Calculated properties

According to PBEsol, FeCoPtNi [Pmm2] has a largest local magnetic moment (spin contribution) of 2.749 μ_B.
At the r2SCAN level, Lu₄CoSn₈ [#25] (under biaxial strain of -0.5% in the (001) plane) shows a volume per atom of 23.8 Å3/atom.